First-principles data

Crystal  Symmetry  System  Functional  Result
rhombohedral Al6C3N2  R-3m  +0.5% uniaxial strain along [1-100]  GGA-PBEsol  elastic strain energy 0.176 meV/atom; axial stress under uniaxial loading (tensile positive) 1.122 GPa
monoclinic K2SrCd2Te4  C2/m  -2.4% biaxial strain in the (010) plane  GGA-PBEsol  elastic strain energy 5.421 meV/atom; mean in-plane normal stress in the tension-positive convention -0.978 GPa